Calculations on VRu2Ga in P42/mmc with DFT-r2SCAN yield a mean atomic volume of 13.4 Å³/atom.
With HSE06+D3, we obtain for tetragonal CS2 in #136 a mass per unit volume of 1.359 g/cc, a mean nearest-neighbor separation of 1.541 Å, a unit-cell edge length a of 5.443 Å, a lattice parameter c of 6.282 Å and an average distance from the S site to its first coordination shell of 1.541 Å. In experiments on CS2 (phase not stated), the density is 1.5539 g/cm³ (157.5 K).
With PBEsol+DMFT, we obtain for hexagonal Cr6CoNi in #187 a maximum PM-phase persistent d-shell moment of 0.376 μB, a max. instantaneous d moment of 2.049 μB and a QP mass enhancement of 1.390.
Calculations on orthorhombic CaInBr3 in #62 with MACE-MPA-0 (machine-learned potential) yield a mean atomic volume of 36.6 Å³/atom.
Calculations on rhombohedral SrFeBi2O6 in #146 with DFT-r2SCAN yield a formation enthalpy of -1.65 eV atom⁻¹.
Calculations on Ge7Si4C3 in R3m (+2.4% biaxial strain in the (0001) plane) with DFT-PBEsol yield a mean atomic volume of 17.7 Å³/atom.
With DFT-r2SCAN, we obtain for Zn7STe6 in R-3m a mass per unit volume of 6.630 g/cc, a mean nearest-neighbor separation of 2.799 Å, a unit-cell edge length a of 3.969 Å, a lattice parameter c of 69.13 Å and a mean distance d_avg of the 6 nearest atoms from the Zn site of 2.823 Å.
Calculations on Bi2Si3O9 in P63/m with r2SCAN+D3(BJ) yield a me* of 0.88 m0.